| Crystal | Space group | System | Functional | l = 1 component of the spin population in the atom's PAW sphere [electrons] |
|---|---|---|---|---|
| alpha-aluminum(III) oxide | R-3c, No. 167 | C–C complex (C<sub>Al</sub>–C<sub>Al</sub>), charge +3, spin 1/2, about C1 symmetry, nucleus: O with 3 Al at 1.89 to 1.99 Å, with the most spin | HSE06 | 0.641 |